Computed values

When Cs3BiSe4 in P212121 is calculated with r²SCAN+rVV10, the bulk modulus is 14 GPa.
We ran r²SCAN+D4 on Sc4Se3SCl4 in No. 13 and found that its bulk modulus is 29 GPa.
We ran r2SCAN meta-GGA on LiNiSn in No. 194 and found that its bulk modulus is 86 GPa.
We ran r²SCAN+rVV10 on TiSi2N4 in No. 164 and found that its bulk modulus is 129 GPa.
When GaAl2N3 in Imm2 is calculated with r2SCAN meta-GGA, the bulk modulus is 206 GPa.
We ran r2SCAN meta-GGA on Ti2Os in No. 164 and found that its bulk modulus is 196 GPa.
When Li17MnTiTa17O36 in Cm is calculated with r2SCAN meta-GGA, the bulk modulus is 178 GPa.
We ran r²SCAN+rVV10 on Li7Ga9S16 in No. 1 and found that its bulk modulus is 45 GPa.
When Ag7CrO12 in No. 216 is calculated with r2SCAN meta-GGA, the bulk modulus is 136 GPa.
When Hf16Ta4TlC16Sb8 in No. 164 is calculated with r²SCAN+rVV10, the bulk modulus is 76 GPa.
When Pt5Cu3Zn in No. 164 is calculated with r2SCAN meta-GGA, the bulk modulus is 220 GPa.
When CsSrRu4As4 in No. 123 is calculated with r2SCAN meta-GGA, the bulk modulus is 61 GPa.
When perovskite YGaO3 in Pnma is calculated with r²SCAN+rVV10, the bulk modulus is 206 GPa.
We ran r²SCAN+rVV10 on In3SbAsP in Cm and found that its bulk modulus is 58 GPa.
We ran r²SCAN+U on Li3Mg5Ti14Si2O32 in No. 1 and found that its bulk modulus is 148 GPa.
We ran r2SCAN meta-GGA on V2SiC in No. 194 and found that its bulk modulus is 220 GPa.